Simulation summary

Formula & Symmetry & System & Theory & Remark & Result \\
\hline
the aqueous oxidation of the Si-B bond of Si(OH)3-BH3⁻ (a cluster model of boron-doped silicon) by peracetic acid & - & 3 further explicit waters, etchant at 1 mol/L, one-step oxidation & r2SCAN-D4/SMD//B3LYP-D4 & this method missed its lab check & Gibbs energy barrier at 25 °C (largest rise from the reactants or any minimum reached first) 46.7 kJ/mol; log10 of the Eyring rate per bond in s⁻¹ (25 °C, 1 mol/L of etchant) 4.6 \\
amorphous SiO2 with 4.1 OH per nm² & - & reaction O-H* + Hf(NMe2)4 → O-Hf(NMe2)3* + HNMe2 (Hf(NMe2)4 = tetrakis(dimethylamido)hafnium) at a full inhibitor layer of 1,2,4-triazole (bound by triazole + OH* → C2H2N3* + H2O; 3.4 per nm²), less one molecule per cell,, 1.45 nm² cell, gas at 10 Pa & transition-state theory on ωB97M-V//r2SCAN+rVV10 & not checked against measurements; from a constrained structure, not a true saddle; one patch of a glass that a learned potential made; the slab has a lower form; with estimated vibrations & log10 of the reverse rate constant in s⁻¹ (250 °C) 9.4; log10 of the reaction probability per collision (250 °C) 0.0 \\
monoclinic hafnia & - & hydrogen–zirconium complex (H_i–Zr_Hf), charge -1, C1 symmetry, local vibrational mode: the highest of 3 & DFT (r2SCAN) & - & harmonic wavenumber 1516 cm-1; harmonic wavenumber (D in place of the defect's H) 1086 cm-1 \\
CF3C(O)2CHC(O)CF2O* on Cu(111) & - & - & optB88-vdW//rev-vdW-DF2 & the same calculation in rev-vdW-DF2 missed its lab check & formation energy (against H2O(g), CH4(g), HF(g) and H2(g)) 9.78 eV \\
LuNiSn & Pnma & crystal structure from r2SCAN, cell edges b, a, c in order of increasing length & hybrid DFT (HSE06) & - & ballistic conductance per area (across the (001) plane) 0.347 ×10¹⁵ S/m²; ballistic conductance per area (across the (100) plane) 0.422 ×10¹⁵ S/m²; ballistic conductance per area (across the (010) plane) 0.531 ×10¹⁵ S/m²; ballistic conductance per area (across the (110) plane) 0.496 ×10¹⁵ S/m²; ballistic conductance per area (across the (101) plane) 0.398 ×10¹⁵ S/m²; ballistic conductance per area (across the (011) plane) 0.499 ×10¹⁵ S/m² \\
α-aluminum oxide & - & indium atom occupying an aluminum lattice site (InAl), charge-neutral & DFT (PBEsol) & - & distance from In to O (the 3 nearest O) 2.01 Å; stretching force constant between In and O (the 3 nearest O) 13.6 eV/Å²; distance from In to O (the 4th to 6th nearest O) 2.19 Å; stretching force constant between In and O (the 4th to 6th nearest O) 4.9 eV/Å² \\
Re3Ge7 & Cmcm & relaxed using the r2SCAN functional, a the shortest axis and c the longest & r2SCAN+SOC + Boltzmann transport with a constant mean free path & not checked against measurements & transverse orbital magnetoresistance Δρ/ρ (averaged over three axes, with field times mean free path at 100 T nm) 3.2 %; transverse orbital magnetoresistance Δρ/ρ (averaged over three axes, with field times mean free path at 1000 T nm) 170 %; longitudinal orbital magnetoresistance Δρ/ρ (averaged over three axes, with field times mean free path at 100 T nm) 0.14 %; longitudinal orbital magnetoresistance Δρ/ρ (averaged over three axes, with field times mean free path at 1000 T nm) 2.5 % \\
Al(CH3)3* → Al(CH3)2* + CH3* on Ni(111) & - & - & RPBE//rev-vdW-DF2 & it probably has a faster way to split; no saddle, as the path falls straight to the products; the top lies below the separated reactants or products & energy of the proposed path's top above the adsorbed reactant -0.01 eV; energy of the proposed path's top relative to the gas-phase reactant -0.17 eV \\
amorphous In-Ga-Zn oxide (In:Ga:Zn = 3:1:1) & - & O atom (of those within 4 Å) whose 1s level changes most at an O vacancy holding one H (charge +1) & LAK on r2SCAN geometries & such values missed their lab check; a learned potential made the glass; some sites include a lasting rearrangement of the glass & size of the quadrupole coupling C_Q of ¹⁷O (mean over 12 sites) 3.23 MHz; size of the quadrupole coupling C_Q of ¹⁷O (lowest of 12 sites) 1.96 MHz; size of the quadrupole coupling C_Q of ¹⁷O (highest of 12 sites) 5.03 MHz; scatter (1σ) of the size of the quadrupole coupling C_Q of ¹⁷O (over 12 sites) 1.07 MHz \\
AlN:Sc (20.8 cat%), layered hexagonal structure with the layers fixed flat & - & zero pressure, one Al38Sc10N48 SQS & DFT (PBEsol) & - & lattice constant a 3.383 Å; lattice constant c 4.230 Å \\
transition state of the gas-phase ligand exchange Ir(hfac)(CO)2 + AlH3 → IrH(CO)2 + AlH2(hfac) & - & singlet path, step 1 of 2; hfac: hexafluoroacetylacetonate & ωB97X-D3(BJ) & - & magnitude of the imaginary frequency 121 cm-1; Ir-Al distance (additional bond between the two reactants) 2.93 Å; Ir-Al Mayer bond order (additional bond between the two reactants) 0.22; total Hirshfeld charge on the first reactant's atoms 0.21 e \\
surface reaction CH3CH(CH3)O(ads) + N2H4(ads) → CH3CH(CH3)OH(ads) + NH2NH(ads) on N/Ti-terminated TiN(100) & - & - & harmonic transition-state theory on r2SCAN+rVV10//rev-vdW-DF2 & the same calculation in rev-vdW-DF2 missed its lab check on barriers; a lower minimum lies just before the saddle & log10 of the forward rate constant in s⁻¹ (200 °C, per site at unit coverages) 6.9; log10 of the forward rate constant in s⁻¹ (300 °C, per site at unit coverages) 8.2; log10 of the forward rate constant in s⁻¹ (400 °C, per site at unit coverages) 9.1 \\